First-principles data

According to r2SCAN+rVV10, CsCrBr3 (space group #15) has a heat of formation of -1.47 eV atom⁻¹.